Calculated properties

| Compound | Space group | Case | Method | Calculated widest gap near the Fermi level [eV] | Calculated gap between filled and empty levels [eV] | experiment |
|---|---|---|---|---|---|---|
| LiNbO3-type ZnTiO<sub>3</sub> | R3c | Mo substituting for Zn, on 1 of 8 sublattice sites | mBEEF | 1.986 | 0.639 | undoped ZnTiO3 (R-3): band gap = 3.06 eV |